1. Po3Se2S4 (P1, #1): r2SCANh (remark: doubtful: it includes the strain energy of another functional's geometry) mixing enthalpy with respect to C2/m PoSe2 and C2/m PoS2 5.796 meV per atom